r2SCAN meta-GGA predicts that a Ga atom (bonded to 5 O; 3.50 Å from the defect) at an O vacancy (charge 0; the missing O was bonded to 1 In, 1 Ga and 1 Zn; nearest metals Ga at 1.5 Å, Zn at 1.8 Å, In at 1.8 Å, In at 3.4 Å and Zn at 3.4 Å) in a-InGaZnO4 cooled at a rate of 3 × 10¹² K/s (remark: not checked against measurements; a learned potential made the glass; with the core hole its sign may differ) has a Ga 1s binding energy shift in the initial-state approximation, relative to the Ga mean in the pristine film of 0.31 eV and a change in the atom's initial-state Ga 1s binding energy on introducing the defect of 0.06 eV.

r2SCAN meta-GGA gives a Ga atom (bonded to 4 O; 3.36 Å from the defect) at an O vacancy holding two H (charge +2; as one H on metal and a hydroxyl; the missing O was bonded to 1 Ga and 3 Zn; nearest metals Ga at 1.9 Å, Zn at 1.9 Å, Zn at 2.1 Å, Zn at 2.8 Å and Zn at 3.3 Å) in amorphous oxide of Ga and Zn in the atomic ratio 1:2 (remark: not checked against measurements; a learned potential made the glass; without the cell's charged background, about 0.2 eV higher per unit of positive charge; with the core hole its sign may differ) a Ga 1s binding energy shift in the initial-state approximation, relative to the Ga mean in the pristine film of -0.27 eV and a change in the atom's initial-state Ga 1s binding energy on introducing the defect of -0.02 eV.

r2SCAN meta-GGA predicts that a Ga atom (bonded to 4 O; 3.95 Å from the defect) at an O vacancy holding two H (charge 0; as two H on metals; the missing O was bonded to 1 In and 2 Ga; nearest metals Ga at 1.9 Å, Ga at 2.0 Å, In at 2.2 Å, In at 3.5 Å and Ga at 3.7 Å) in amorphous In-Ga oxide (In:Ga = 1:1) (remark: not checked against measurements; a learned potential made the glass; with the core hole its sign may differ) has a Ga 1s binding energy shift in the initial-state approximation, relative to the Ga mean in the pristine film of 0.08 eV and a change in the atom's initial-state Ga 1s binding energy on introducing the defect of 0.04 eV.

r2SCAN meta-GGA gives a Ga atom (bonded to 6 O; to 5 O without the defect; 2.81 Å from the defect) at interstitial H (charge -1; as a hydroxyl; nearest metals Ga at 2.3 Å, Ga at 2.4 Å, In at 2.6 Å, Ga at 2.8 Å and Ga at 3.0 Å) in amorphous In-Ga oxide (In:Ga = 1:5) (remark: not checked against measurements; a learned potential made the glass; metals trap two of the electrons, and in HSE06 such forms are almost never as stable as charge +1; without the cell's charged background, about 0.2 eV higher per unit of positive charge; with the core hole its sign may differ) a Ga 1s binding energy shift in the initial-state approximation, relative to the Ga mean in the pristine film of -0.52 eV and a change in the atom's initial-state Ga 1s binding energy on introducing the defect of -0.67 eV.

r2SCAN meta-GGA gives a Ga atom (bonded to 4 O; 3.70 Å from the defect) at an O vacancy holding one H (charge -1; as H on metal; the missing O was bonded to 3 Ga; nearest metals Ga at 1.5 Å, Ga at 1.7 Å, Ga at 1.9 Å, Ga at 3.3 Å and Ga at 3.5 Å) in amorphous oxide of Ga and Zn in the atomic ratio 5:1 (remark: not checked against measurements; a learned potential made the glass; metals trap two of the electrons, and in HSE06 such forms are almost never as stable as charge +1; without the cell's charged background, about 0.2 eV higher per unit of positive charge; with the core hole its sign may differ) a Ga 1s binding energy shift in the initial-state approximation, relative to the Ga mean in the pristine film of 0.21 eV and a change in the atom's initial-state Ga 1s binding energy on introducing the defect of -0.06 eV.

r2SCAN meta-GGA gives a Ga atom (neighbours O at 1.83, 1.93, 1.95 and 2.01 Å; H at 1.81 Å; nearest metal Zn at 2.89 Å; 1.81 Å from the defect) at an O vacancy holding two H (charge +2; as one H on metal and a hydroxyl; the missing O was bonded to 2 In and 1 Ga; nearest metals Ga at 1.9 Å, In at 2.1 Å, In at 2.2 Å, Ga at 3.2 Å and Ga at 3.2 Å) in amorphous In-Ga-Zn oxide (In:Ga:Zn = 1:3:2) (remark: not checked against measurements; a learned potential made the glass; without the cell's charged background, about 0.2 eV higher per unit of positive charge; with the core hole its sign may differ) a Ga 1s binding energy shift in the initial-state approximation, relative to the Ga mean in the pristine film of 1.02 eV and a change in the atom's initial-state Ga 1s binding energy on introducing the defect of 0.81 eV.

r2SCAN meta-GGA gives a Ga atom (bonded to 5 O; 3.74 Å from the defect) at an O vacancy holding one H (charge -1; as H on metal; the missing O was bonded to 3 In and 1 Zn; nearest metals In at 2.2 Å, In at 2.2 Å, Zn at 2.3 Å, In at 2.3 Å and Ga at 3.2 Å) in In-Ga-Zn oxide (amorphous, 4:2:3 metal atomic ratio) (remark: not checked against measurements; a learned potential made the glass; it may ionize in a larger cell; metals trap two of the electrons, and in HSE06 such forms are almost never as stable as charge +1; without the cell's charged background, about 0.2 eV higher per unit of positive charge; with the core hole its sign may differ) a Ga 1s binding energy shift in the initial-state approximation, relative to the Ga mean in the pristine film of -0.07 eV and a change in the atom's initial-state Ga 1s binding energy on introducing the defect of 0.13 eV.

r2SCAN meta-GGA gives a Ga atom (bonded to 4 O and 1 H; to 5 O without the defect; 1.81 Å from the defect) at an O vacancy holding two H (charge 0; as two H on metals; the missing O was bonded to 3 Ga; nearest metals Ga at 1.8 Å, Ga at 1.8 Å, Ga at 2.5 Å, Ga at 3.1 Å and Ga at 3.5 Å) in Ga2O3 in the amorphous state (remark: not checked against measurements; a learned potential made the glass; with the core hole its sign may differ) a Ga 1s binding energy shift in the initial-state approximation, relative to the Ga mean in the pristine film of 0.64 eV and a change in the atom's initial-state Ga 1s binding energy on introducing the defect of 0.67 eV.

r2SCAN meta-GGA gives a Ga atom (bonded to 4 O; 3.33 Å from the defect) at an O vacancy holding one H (charge -1; as H on metal; the missing O was bonded to 2 In and 2 Zn; nearest metals Zn at 2.0 Å, In at 2.3 Å, In at 2.4 Å, Ga at 2.5 Å and Zn at 2.6 Å) in In-Ga-Zn oxide (amorphous, 3:1:1 metal atomic ratio) (remark: not checked against measurements; a learned potential made the glass; it may ionize in a larger cell; metals trap two of the electrons, and in HSE06 such forms are almost never as stable as charge +1; without the cell's charged background, about 0.2 eV higher per unit of positive charge; with the core hole its sign may differ) a Ga 1s binding energy shift in the initial-state approximation, relative to the Ga mean in the pristine film of -0.14 eV and a change in the atom's initial-state Ga 1s binding energy on introducing the defect of -0.14 eV.

r2SCAN meta-GGA predicts that a Ga atom (bonded to 4 O; 3.23 Å from the defect) at interstitial H (charge +1; as a hydroxyl; nearest metals In at 2.5 Å, In at 2.7 Å, In at 2.7 Å, In at 2.9 Å and In at 3.0 Å) in amorphous oxide of In and Ga in the atomic ratio 3:1 (remark: not checked against measurements; a learned potential made the glass; includes a lasting rearrangement of the glass; without the cell's charged background, about 0.2 eV higher per unit of positive charge; with the core hole its sign may differ) has a Ga 1s binding energy shift in the initial-state approximation, relative to the Ga mean in the pristine film of 0.20 eV and a change in the atom's initial-state Ga 1s binding energy on introducing the defect of -0.07 eV.

r2SCAN meta-GGA predicts that a Ga atom (neighbours O at 1.85, 1.89, 1.90, 1.91 and 2.13 Å; nearest metal Ga at 2.88 Å) in In-Ga-Zn oxide (amorphous, 4:1:1 metal atomic ratio) (defect-free, quenched sample 4) (remark: not checked against measurements; a learned potential made the glass) has a Ga 1s binding energy shift in the initial-state approximation, relative to the Ga mean in the pristine film of -0.02 eV.

r2SCAN meta-GGA predicts that a Ga atom (bonded to 4 O; 3.47 Å from the defect) at interstitial H (charge -1; as a hydroxyl; nearest metals Zn at 2.3 Å, Ga at 2.5 Å, In at 2.7 Å, In at 2.7 Å and In at 2.7 Å) in In-Ga-Zn oxide (amorphous, 3:2:1 metal atomic ratio) (remark: not checked against measurements; a learned potential made the glass; it may ionize in a larger cell; metals trap two of the electrons, and in HSE06 such forms are almost never as stable as charge +1; includes a lasting rearrangement of the glass; without the cell's charged background, about 0.2 eV higher per unit of positive charge; with the core hole its sign may differ) has a Ga 1s binding energy shift in the initial-state approximation, relative to the Ga mean in the pristine film of 0.20 eV and a change in the atom's initial-state Ga 1s binding energy on introducing the defect of 0.05 eV.

r2SCAN meta-GGA predicts that a Ga atom (bonded to 4 O; 3.94 Å from the defect) at an O vacancy holding two H (charge +2; as one H on metal and a hydroxyl; the missing O was bonded to 4 Ga; nearest metals Ga at 1.8 Å, Ga at 2.0 Å, Ga at 2.2 Å, Ga at 2.2 Å and Ga at 3.3 Å) in amorphous In-Ga oxide (In:Ga = 1:2) (remark: not checked against measurements; a learned potential made the glass; without the cell's charged background, about 0.2 eV higher per unit of positive charge; with the core hole its sign may differ) has a Ga 1s binding energy shift in the initial-state approximation, relative to the Ga mean in the pristine film of -0.10 eV and a change in the atom's initial-state Ga 1s binding energy on introducing the defect of 0.06 eV.

r2SCAN meta-GGA predicts that a Ga atom (bonded to 4 O; 3.60 Å from the defect) at an O vacancy holding two H (charge +2; as one H on metal and a hydroxyl; the missing O was bonded to 2 Ga and 1 Zn; nearest metals Ga at 1.7 Å, Ga at 2.1 Å, Zn at 2.2 Å, Zn at 3.3 Å and Zn at 3.5 Å) in amorphous oxide of Ga and Zn in the atomic ratio 1:1 (remark: not checked against measurements; a learned potential made the glass; without the cell's charged background, about 0.2 eV higher per unit of positive charge; with the core hole its sign may differ) has a Ga 1s binding energy shift in the initial-state approximation, relative to the Ga mean in the pristine film of 0.26 eV and a change in the atom's initial-state Ga 1s binding energy on introducing the defect of 0.16 eV.

r2SCAN meta-GGA gives a Ga atom (with a share of the trapped electrons; neighbours O at 1.83, 1.86 and 1.89 Å; nearest metal In at 2.70 Å; 4.4 Å from the defect) at interstitial H (charge -1; as a hydroxyl; nearest metals In at 2.6 Å, Ga at 2.6 Å, In at 2.6 Å, Ga at 2.9 Å and Ga at 3.3 Å) in In-Ga-Zn oxide (amorphous, 1:2:1 metal atomic ratio) (remark: not checked against measurements; a learned potential made the glass; metals trap two of the electrons, and in HSE06 such forms are almost never as stable as charge +1; includes a lasting rearrangement of the glass; without the cell's charged background, about 0.2 eV higher per unit of positive charge; with the core hole its sign may differ) a Ga 1s binding energy shift in the initial-state approximation, relative to the Ga mean in the pristine film of 0.34 eV and a change in the atom's initial-state Ga 1s binding energy on introducing the defect of 0.39 eV.

r2SCAN meta-GGA gives a Ga atom (neighbours O at 1.84, 1.84, 1.86 and 1.87 Å; nearest metal Ga at 2.91 Å; 2.25 Å from the defect) at an O vacancy (charge +2; the missing O was bonded to 1 In and 2 Ga; nearest metals Ga at 2.2 Å, In at 2.3 Å, Ga at 2.4 Å, Ga at 3.4 Å and Zn at 3.5 Å) in In-Ga-Zn oxide (amorphous, 2:3:1 metal atomic ratio) (remark: not checked against measurements; a learned potential made the glass; without the cell's charged background, about 0.2 eV higher per unit of positive charge; with the core hole its sign may differ) a Ga 1s binding energy shift in the initial-state approximation, relative to the Ga mean in the pristine film of 0.29 eV and a change in the atom's initial-state Ga 1s binding energy on introducing the defect of 0.76 eV.

r2SCAN meta-GGA gives a Ga atom (bonded to 4 O; 3.40 Å from the defect) at an O vacancy holding one H (charge +1; as H on metal; the missing O was bonded to 2 In and 2 Zn; nearest metals Zn at 1.8 Å, Zn at 2.0 Å, In at 2.3 Å, In at 2.6 Å and Ga at 3.4 Å) in In-Ga-Zn oxide (amorphous, 2:1:1 metal atomic ratio) (remark: not checked against measurements; a learned potential made the glass; without the cell's charged background, about 0.2 eV higher per unit of positive charge; with the core hole its sign may differ) a Ga 1s binding energy shift in the initial-state approximation, relative to the Ga mean in the pristine film of -0.23 eV and a change in the atom's initial-state Ga 1s binding energy on introducing the defect of 0.07 eV.

r2SCAN meta-GGA predicts that a Ga atom (bonded to 4 O; 2.80 Å from the defect) at an O vacancy (charge +2; the missing O was bonded to 1 In, 1 Ga and 2 Zn; nearest metals Zn at 2.4 Å, In at 2.4 Å, Zn at 2.6 Å, Ga at 2.8 Å and Ga at 3.6 Å) in In-Ga-Zn oxide (amorphous, 1:1:2 metal atomic ratio) (remark: not checked against measurements; a learned potential made the glass; includes a lasting rearrangement of the glass; without the cell's charged background, about 0.2 eV higher per unit of positive charge; with the core hole its sign may differ) has a Ga 1s binding energy shift in the initial-state approximation, relative to the Ga mean in the pristine film of 0.54 eV and a change in the atom's initial-state Ga 1s binding energy on introducing the defect of 0.97 eV.